Simulation summary

formula & system & method & remark & minimum log10 ratio of the uptake rate on W(110) to that on SiOCH at 150 °C & orders of magnitude by which uptake on W(110) is faster than on SiOCH at 150 °C, upper limit \\
\hline
uncovered W(110) compared with a SiOCH surrogate, methylated amorphous SiO$_2$ carrying 2.8 Si-bound CH$_3$ and 1.4 OH per nm² & initial uptake of bis(ethylcyclopentadienyl)ruthenium after the inhibitor trimethoxy(propyl)silane (100 Pa; a layer with a one-molecule gap in each cell wherever it stays), under 10 Pa of precursor & transition-state theory on rev-vdW-DF2//r²SCAN+rVV10 (no better than guessing on published processes) & this method missed its lab check on sticking probabilities; first steps on ideal surfaces, not a film's selectivity; one patch of a glass that a learned potential made; the limits are for a further step that takes 1 s or no time; the slab may have a lower form; this approach missed its lab check on selectivity & 19.1 & 22.0 \\